Simulation summary

hexagonal La2O3 in P-3m1, Si on La's site next to Zr on La's site, charge +2 / DFT-r2SCAN (remark: such values missed their lab check, which had only other elements) / mean initial-state La 3d binding energy shift of 2 atoms at 3.2 Å from the defect centre, relative to the pristine crystal 0.46 eV / initial-state La 3d core-level binding energy shift relative to the pristine crystal for an atom 4.9 Å from the defect center 0.48 eV / initial-state La 3d core-level binding energy shift relative to the pristine crystal for an atom 5.1 Å from the defect center -0.03 eV